Computed values

A top La atom (originally bonded to 8 Cl) carrying 2 HCOO (the surface has 2 Cl fewer) on (10-10)-oriented LaCl3 surface (cell area 1.96 nm²) was studied in r²SCAN+rVV10, where its Bader charge of the La atom equals 2.20 e, its net Bader charge of all ligands equals -1.48 e, its Δz of the La atom (positive outward) equals -0.07 Å, its shortest lanthanum–surface bond length equals 2.90 Å and its number of surface bonds retained by the La atom equals 6.
Within HSE06, La replacing Ti in a stack of amorphous HfO2 and amorphous SiO2 between TiN(001) electrodes, O excess 1.7 nm⁻² (0.6 Å from the outermost electrode plane at interface 1 (with a-HfO2), site bonded to 5 N and 1 O, 8.6×10¹³ cm⁻²) (remark: one site in one model) is found to have a Bader charge of the La atom of 1.85 e.